Calculated properties

r2SCAN gives the (110) facet of thortveitite-type cadmium diarsenate an ionization energy of 7.52 eV.
r2SCAN+rVV10 predicts that the (100) facet of ZnLiAsO4 [I-4] has an ionization energy of 8.13 eV.
r2SCAN+rVV10 gives the (110) surface of RbInTe2 [I4/mcm] an ionization energy of 3.40 eV.
r2SCAN predicts that the (001) facet of Nb2Sb4O15 [P2_1] has an ionization energy of 8.84 eV.
r2SCAN+rVV10 gives the (30-1) facet of Zn2Cd2TeSe3 [C2] an ionization energy of 5.76 eV.
r2SCAN gives the (101) facet of Bi2Ag4O5 [Pnna] an ionization energy of 4.85 eV.
r2SCAN gives the (021) facet of MgCaF4 [C2/c] an ionization energy of 8.45 eV.
r2SCAN gives the (102) facet of ordered Mg0.25Zn0.75Te [I-42m] an ionization energy of 5.58 eV.